AlN, layered hexagonal, buckling suppressed by constraint, cation-site dopants Ca (8.33%) and Si (8.33%) (in-plane lattice fixed to that of wurtzite (0001) at +3% biaxial strain, one Al40Ca4Si4N48 special quasirandom structure) was studied in r2SCAN (remark: not checked against measurements), where its energy referenced to the wurtzite film equals 262.5 meV per formula unit. Gd-doped layered hexagonal GaN (16.7% of cation sites, layers held flat) (in-plane lattice fixed to that of wurtzite (0001) at 0% biaxial strain, one Ga40Gd8N48 special quasirandom structure) was studied in LDA (remark: not checked against measurements), where its energy referenced to the wurtzite film equals 455.4 meV per formula unit. Within HSE06 on r²SCAN+rVV10 geometries, layered hexagonal AlN, held flat (in-plane lattice fixed to that of wurtzite (0001) at +1% biaxial strain) (remark: not checked against measurements) is found to have an energy referenced to the wurtzite film of 353.6 meV per formula unit. layered hexagonal (held flat) AlN with Sc on 33.3% of the cation sites (clamped to the wurtzite phase's (0001) plane at 0% biaxial strain, one quasi-random Al32Sc16N48 cell) was studied in LDA (remark: not checked against measurements), where its energy referenced to the wurtzite film equals 176.7 meV per formula unit. layered hexagonal (held flat) Al0.67Sc0.33N with La on 16.7% of the cation sites (clamped to the wurtzite phase's (0001) plane at -3% biaxial strain, one quasi-random Al24Sc16La8N48 cell) was studied in r2SCAN (remark: not checked against measurements), where its energy referenced to the wurtzite film equals 366.3 meV per formula unit. Within r²SCAN+rVV10, Gd-doped layered hexagonal GaN (8.33% of cation sites, layers held flat) (in-plane lattice fixed to that of wurtzite (0001) at -1% biaxial strain, one Ga44Gd4N48 special quasirandom structure) (remark: not checked against measurements) is found to have an energy referenced to the wurtzite film of 558.4 meV per formula unit. Lu-doped layered hexagonal GaN (8.33% of cation sites, layers held flat) (in-plane lattice fixed to that of wurtzite (0001) at +3% biaxial strain, one Ga44Lu4N48 special quasirandom structure) was studied in r2SCAN (remark: not checked against measurements), where its energy referenced to the wurtzite film equals 378.1 meV per formula unit. layered hexagonal (held flat) AlN with Sc on 25% of the cation sites (clamped to the wurtzite phase's (0001) plane at -3% biaxial strain, one quasi-random Al36Sc12N48 cell) was studied in LDA (remark: not checked against measurements), where its energy referenced to the wurtzite film equals 488.5 meV per formula unit.